Simulation summary

At the GGA-PBEsol level, trigonal InB$_{3}$N$_{4}$ [P3m1] (remark: without LO-TO splitting) shows a highest optical phonon frequency at Γ of 1194 cm^-1.

According to HSE, substitutional strontium (Sr$_\text{Mo}$) in molybdenum (1.85% Sr doping) has an electronic density of states near the Fermi level (within about 0.4 eV) of 0.475 states/eV per atom.

At the r²SCAN level, the (11-20) surface of Al3B2As5 [R3m] (5.6 Å film) shows a CBM depth below vacuum of 4.27 eV.

At the HSE12 level, a slab model of the (11$\bar{2}$0) surface of hafnium nitride (thickness of about 8 Å, with substitution of the outermost Hf by Mo) shows an electronic density of states near the Fermi level (within about 0.2 eV) of 0.294 states/eV per atom.